Calculated properties

1. LiZn8Be6AlS16 (P1): r2SCAN+rVV10 magnetization M 0.00 μB per atom
2. Cs2Ba4Ag2Au21 (C2/m): r2SCAN+rVV10 magnetization M 0.00 μB per atom
3. CrMn5RhIr5Pd (I4mm): r²SCAN magnetization M 0.00 μB per atom
4. CaAl2Se4 (P-3m1): r2SCAN+rVV10 magnetization M 0.00 μB per atom
5. La12Ir5OsO36 (P-1): r²SCAN magnetization M 0.02 μB per atom
6. Bi2RuSbO6(SeO4)2 (P-31c): r2SCAN+rVV10 magnetization M 0.00 μB per atom
7. B2 ScRh (Pm-3m): r²SCAN magnetization M 0.00 μB per atom
8. AgBe6Au11O24 (Cm): r2SCAN+rVV10 magnetization M 0.00 μB per atom
9. Cs2RuRh3Sb4 (C222): r2SCAN+rVV10 magnetization M 0.00 μB per atom
10. Ag15Cd8InSi8Se24S8 (P1): HSEsol magnetization M 0.00 μB per atom
11. YMg16Si7O31F (R3m): r2SCAN0 magnetization M 0.00 μB per atom
12. Ca5Pb2O8 (Immm): r²SCAN magnetization M 0.00 μB per atom
13. Mg3ZnO4 (Pmn21): HSE magnetization M 0.00 μB per atom
14. Hf2ZrPbB5 (Cmmm): r²SCAN magnetization M 0.00 μB per atom
15. CsNaPtTe3 (P21/m): r2SCAN+rVV10 magnetization M 0.00 μB per atom
16. NaW2O5(AsO4) (P212121): r²SCAN magnetization M 0.00 μB per atom
17. Tl4Cu5Sc9S18 (P31m): r2SCAN+rVV10 magnetization M 0.00 μB per atom
18. SmYGe2 (Cmcm): r²SCAN (remark: 4f moments left out; the magnetic order is undecided) magnetization M 0.04 μB per atom
19. LiGaGe2N4 (I-4): HSE magnetization M 0.00 μB per atom
20. Ca4ScGa3O10 (P21/c): HSE magnetization M 0.00 μB per atom
21. Li6MgTe4 (P63mc): r²SCAN magnetization M 0.00 μB per atom
22. Ni8Zn3GeSi12 (F-43m): r²SCAN magnetization M 0.00 μB per atom
23. KErS2 (R-3m): r²SCAN (remark: 4f moments left out) magnetization M 0.00 μB per atom
24. Y3Sb (P42/n): GGA-PBEsol magnetization M 0.00 μB per atom
25. Pt6ZnAl (P4/mmm): r²SCAN magnetization M 0.00 μB per atom
26. HfZrN2IBr (Pm): r²SCAN magnetization M 0.00 μB per atom
27. Mg2RhHfTaO8 (C2): HSE magnetization M 0.00 μB per atom
28. Be4Sb5I (I-4): r2SCAN+rVV10 magnetization M 0.00 μB per atom
29. Au2CuAl (Fm-3m): r²SCAN magnetization M 0.00 μB per atom
30. Y4Ga2N (I4/mmm): r²SCAN magnetization M 0.00 μB per atom
31. Cs3Zn2InBi3 (Pmmn): r2SCAN+rVV10 magnetization M 0.00 μB per atom
32. Mg4NiO5 (Fdd2): r2SCAN+U magnetization M 0.00 μB per atom